Calculated properties

r2SCAN+rVV10 gives the reaction AlMe3 → AlMe2* + Me* (AlMe3 = trimethylaluminium) at a full inhibitor layer of (dimethylamino)trimethylsilane (bound by SiMe3(NMe2) + H* → SiC3H9* + C2H7N; 2.7 per nm²) on amorphous Al2O3 with 7.2×10¹⁴ OH/cm² (1.11 nm² of surface per supercell) (remark: not checked against measurements; one patch of a glass that a learned potential made; the slab has a lower form) a reaction energy with the products still adsorbed, referenced to the separated reactants of 0.17 eV.
optB88-vdW//r2SCAN+rVV10 predicts that the reaction MoO2Cl2 → MoO2Cl* + Cl* at a full inhibitor layer of methanethiol (bound by MeSH → CH3S* + ½ H2; 7.8 per nm²), less one molecule per cell, on bare Mo(110) (1.54 nm² cell) (remark: not checked against measurements; a product has no bond to the surface, and might desorb; its electronic state is in doubt) has a reaction energy with the products still adsorbed, referenced to the separated reactants of -0.55 eV.
optB88-vdW//rev-vdW-DF2 gives the reaction Mo((CH3)3CNH)((CH3)3CN)(NH2)* → Mo((CH3)3CNH)((CH3)3CN)(NH)* + H* on Mo/N-terminated β-Mo2N(001) (remark: this method puts whole depositions too far uphill; the program warned about an electronic state) an energy of reaction with all species adsorbed separately of -0.07 eV.
optB88-vdW//r2SCAN+rVV10 gives the reaction BuPO3H2 → O2P(OH)Bu* + H* (by O-H scission; BuPO3H2 = butylphosphonic acid) on amorphous TiO2 with 4.1×10¹⁴ OH/cm² (1.46 nm² of surface per supercell) (remark: not checked against measurements; one patch of a glass that a learned potential made) a reaction energy with the products still adsorbed, referenced to the separated reactants of -2.36 eV.
rev-vdW-DF2 gives the surface reaction cyclo[C(CH3)(NCH3)N(CH3)Si](a) → SiC(CH3)(NCH3)2(a) on the Ir(111) facet (remark: not checked against measurements) an energy of reaction with all species adsorbed separately of 2.24 eV.
rev-vdW-DF2 predicts that the reaction MoO* → Mo* + O* on Mo/Si-terminated tetragonal MoSi2(110) (remark: this method puts whole depositions too far uphill) has an energy of reaction with all species adsorbed separately of 0.19 eV.
r2SCAN+rVV10//rev-vdW-DF2 gives the step SiCH3* + H* → CH4* + Si* on the (0001) facet of Ru (remark: not checked against measurements) an energy of reaction with all species adsorbed separately of 0.94 eV.
ωB97M-V//r2SCAN+rVV10 with a CCSD(T) cluster correction predicts that the reaction O-H* + SiMe3(NMe2) → O-SiMe3* + HNMe2 (SiMe3(NMe2) = (dimethylamino)trimethylsilane) on OH-functionalized 4H-SiC(0001) with one group on each top-layer Si atom (0.98 nm² of surface per supercell) (remark: not checked against measurements; on the hexagonally stacked one of this polytype's two terraces) has a reaction energy with the products still adsorbed, referenced to the separated reactants of -0.89 eV, an overall energy change of reaction from isolated reactants to isolated products of -0.48 eV and a gaseous product desorption energy of 0.41 eV.
RPBE//r2SCAN+rVV10 predicts that the etch step *Hf + *OH + HCl(g) → *Hf-Cl + H2O(g) (HCl turning OH into H2O) on hydroxylated monoclinic HfO2(-111) with 2.3×10¹⁴ terminal and 2.3×10¹⁴ bridging OH/cm² (periodic surface cell, 1.31 nm² in area) (remark: not checked against measurements; other bonds change too) has a ΔEr from isolated reactants to desorbed products of 1.40 eV and an energy of reaction from the isolated reactants to the adsorbed products, without desorption of -0.65 eV.
rev-vdW-DF2 gives the dissociation of adsorbed SiCl3CH3 into adsorbed SiCl2CH3 and adsorbed Cl on the Si-terminated (021) surface of C49-TiSi2 (indexed with a < c < b) (remark: not checked against measurements) an energy of reaction with all species adsorbed separately of -1.07 eV.
rev-vdW-DF2//r2SCAN+rVV10 gives the reaction [C2F3O2]* + Hf(NMe2)4 → NMe2* + [C2F3O2]Hf(NMe2)3 (Hf(NMe2)4 = tetrakis(dimethylamido)hafnium) at a full inhibitor layer of CF3COOH (bound by CF3COOH + NH2* → C2O2F3* + NH3; 3.4 per nm²) on amorphous Si3N4 with 4.3 NH2 and 4.3 NH per nm² (1.16 nm² cell) (remark: not checked against measurements; its edge-sharing tetrahedra may be unusually reactive; one patch of a glass that a learned potential made; the slab has a lower form) a reaction energy with the products still adsorbed, referenced to the separated reactants of -1.35 eV and an overall energy change of reaction from isolated reactants to isolated products of -0.97 eV.
rev-vdW-DF2//r2SCAN+rVV10 predicts that the reaction Ru(tmm)(CO)3 → Ru(tmm)(CO)2* + CO (Ru(tmm)(CO)3 = tricarbonyl(trimethylenemethane)ruthenium) at a full inhibitor layer of butyltrihydroxysilane (bound by Si(nBu)(OH)3 → SiC4H11O3* + H*; 2.8 per nm²), less one molecule per cell, on methyl-terminated amorphous SiO2 with residual OH (2.8 Si-CH3 and 1.4 OH per nm²), a model of SiOCH (1.45 nm² of surface per supercell) (remark: not checked against measurements; one patch of a glass that a learned potential made; the slab may have a lower form) has a reaction energy with the products still adsorbed, referenced to the separated reactants of 1.22 eV and an overall energy change of reaction from isolated reactants to isolated products of 1.40 eV.
RPBE//rev-vdW-DF2 predicts that the loss of one H atom from adsorbed CH3CH(CH3)NC(CH3)NC(CH3)CH3 to the Cu(111) surface, leaving CH3CH(CH3)NC(CH3)NC(CH2)CH3* and H* (remark: not checked against measurements) has an energy of reaction with all species adsorbed separately of -0.10 eV.
rev-vdW-DF2 predicts that the reaction C6H6* + O* → cyclo[CCHCHCHCHCH]* + OH* on Rh(211) (remark: not checked against measurements) has an energy of reaction with all species adsorbed separately of 0.12 eV.
r2SCAN+rVV10//rev-vdW-DF2 predicts that CNH(a) → CN(a) + H(a) on the Al-terminated (001) face of θ-CuAl2 (remark: not checked against measurements; the surface itself rearranges) has an energy of reaction with all species adsorbed separately of -0.06 eV.
r2SCAN+rVV10 predicts that the reaction Si-O + HF → Si-F + H-O of one molecule with one Si-O bond in non-crystalline SiO2 with 1 mol of OH per 6 mol of Si (simulation cell Si36O75H6) (min. found across such bonds) (remark: this method missed its lab check on reaction energies; the glass is a bond-switching model) has a ΔrE relative to the infinitely separated molecule and glass, negative if exoergic of -0.83 eV.
RPBE//r2SCAN+rVV10 gives the etch step (*Si)2(*SiF)Si• + ClF3(g) → (*Si)2(*SiF)SiF + ClF2(g) (the dangling bond taking F from ClF3) on silicon (100)-(2×1) with a single fluorine on each dimer atom (periodic surface cell, 1.18 nm² in area) (remark: not checked against measurements; other bonds change too) an energy of reaction from the isolated reactants to the adsorbed products, without desorption of -4.97 eV.
r2SCAN+rVV10//rev-vdW-DF2 gives the reaction CH3CH2CH* → CH3CH2C* + H* on Co/Si-terminated CoSi(100) (remark: not checked against measurements; the slab's lower magnetic state isn't used) an energy of reaction with all species adsorbed separately of 0.18 eV.
optB88-vdW//rev-vdW-DF2 gives SiCl2I2* ⟶ SiCl2I* + I* at the Si-terminated (011) facet of RhSi (MnP structure type, lattice constants b < a < c) (remark: not checked against measurements) an energy of reaction with all species adsorbed separately of -1.43 eV.
optB88-vdW//r2SCAN+rVV10 predicts that the reaction HfCpCl3 → Hf(C5H5)Cl2* + Cl* (HfCpCl3 = trichloro(cyclopentadienyl)hafnium) on amorphous Ta2O5 with 4.7×10¹⁴ OH/cm² (1.27 nm² of surface per supercell) (remark: not checked against measurements; one patch of a glass that a learned potential made; the slab has a lower form) has a reaction energy with the products still adsorbed, referenced to the separated reactants of -1.73 eV.
r2SCAN+rVV10 predicts that the etch step ClF3(g) → Cl (on 3 Ta) + 3 F (each on 3 Ta) (ClF3 breaking its Cl-F bond) on clean Ta(110) (periodic surface cell, 1.23 nm² in area) (remark: not checked against measurements) has a reaction energy from the separated reactants to the product of -16.26 eV.
rev-vdW-DF2 predicts that CH2CH* → C2H2* + H* on Al/Ir-terminated IrAl(110) (remark: not checked against measurements) has an energy of reaction with all species adsorbed separately of -0.55 eV.
optB88-vdW//r2SCAN+rVV10 predicts that the reaction Ru(tmm)(CO)3 → Ru(tmm)(CO)2* + CO* (Ru(tmm)(CO)3 = tricarbonyl(trimethylenemethane)ruthenium) at a full inhibitor layer of 3-hexyne (bound by hexyne → C6H9* + ½ H2; 2.8 per nm²) on pristine (100) surface of TiN (1.78 nm² of surface per supercell) (remark: not checked against measurements; its electronic state is in doubt) has a reaction energy with the products still adsorbed, referenced to the separated reactants of 0.38 eV.
rev-vdW-DF2 predicts that the elementary step CHNCH* + * → HCN* + CH* on Si-terminated CoSi2(111) (remark: not checked against measurements) has an energy of reaction with all species adsorbed separately of 0.36 eV.
optB88-vdW//r2SCAN+rVV10 gives the reaction WCl5 → WCl5* (between the inhibitors) at a full inhibitor layer of bis(dimethylamino)dimethylsilane (bound by SiMe2(NMe2)2 → SiC4H12N* + C2H6N*; 1.3 per nm²) on clean W(110) (1.48 nm² of surface per supercell) (remark: not checked against measurements) a reaction energy with the products still adsorbed, referenced to the separated reactants of -3.16 eV.
RPBE//rev-vdW-DF2 gives F atom transfer from adsorbed SiCl3F to the Si-terminated Mo3Si(110) surface, leaving SiCl3* (remark: not checked against measurements) an energy of reaction with all species adsorbed separately of -0.63 eV.
rev-vdW-DF2 predicts that the reaction AlH(CH3)* → Al(CH3)* + H* on Al/Rh-terminated RhAl(110) (remark: this method puts whole depositions too far uphill; a bond is so stretched that an adsorbate may be little more than its pieces) has an energy of reaction with all species adsorbed separately of -0.08 eV.
RPBE//rev-vdW-DF2 predicts that CH2OH* decomposition to CH2* + OH* on an Si-terminated PtSi(011) slab with axes labelled so that b < a < c (remark: not checked against measurements) has an energy of reaction with all species adsorbed separately of -0.94 eV.
r2SCAN+rVV10 gives the reaction O-H* + O-WF5* → (O)2WF4* + HF (later ligand exchange; following O-H* + WF6 → O-WF5* + HF; the grafted W is bonded to one O and one OH of the surface) on amorphous InGaZnO4 with 6.9 OH per nm² (1.16 nm² cell) (remark: not checked against measurements; one patch of a glass that a learned potential made) an E_rxn to fully separated products of 0.54 eV, an E_rxn, adsorbed final state, no desorption of 0.22 eV and a ΔE_des of the gaseous product of 0.32 eV.
HSE06-D3(BJ)//r2SCAN+rVV10 predicts that the etch step (*Ge)(*GeH)2GeCl + HCl(g) → (*Ge)(*GeH)GeCl2 + *GeH2 (HCl breaking the Ge-Ge chain bond) on Ge(110), with one H on each top Ge atom (1.36 nm² cell) (remark: not checked against measurements) has a reaction energy from separated reactants to product of 1.02 eV.
r2SCAN+rVV10//rev-vdW-DF2 predicts that H atom transfer from adsorbed SiH3CH3 to the Si-terminated NbSi2(10-12) surface, leaving SiH2CH3* (remark: not checked against measurements) has an energy of reaction with all species adsorbed separately of -0.78 eV.
PBE0-D3(BJ) on r2SCAN+rVV10 geometries predicts that the reaction Si-CH3 + H2 → Si-H + CH4 of one molecule with one Si-CH3 bond in Si30C10O55H30 model of organosilicate glass (SiCOH) with a methyl-to-silicon ratio of 1:3 (one bond chosen as representative, 1.84 Å long, coordination 3 O + 1 C at the attacked Si and 3 H + 1 Si at the leaving C, angles to the bond at that C 111°, 111°, 111°) (remark: the same calculation in r2SCAN+rVV10 missed its lab check on reaction energies; the glass is a bond-switching model) has an E_products − E_reactants (free molecule and empty glass as reactants, byproduct removed to the gas phase) of 0.01 eV.